Calculated properties

According to r2SCAN, MoZnO4 (space group P21/c, No. 14) has an elastic constant (C46) of -1.3 GPa.
According to r2SCAN, Sr2LaNbN4 (space group Pmn21) has an elastic constant (C44) of 47.3 GPa, an elastic constant (C55) of 43.1 GPa and an elastic constant (C66) of 0.8 GPa.
At the r2SCAN+rVV10 level, C8H7ClFNO (space group Cc, No. 9) shows an elastic constant (C11) of 16.1 GPa, an elastic constant (C12) of 17.9 GPa, an elastic constant (C13) of 11.0 GPa, an elastic constant (C22) of 27.0 GPa, an elastic constant (C23) of 5.6 GPa and an elastic constant (C33) of 23.0 GPa.
According to r2SCAN, Au2Cu3 (space group C2/m, No. 12) has an elastic constant (C46) of -6.2 GPa.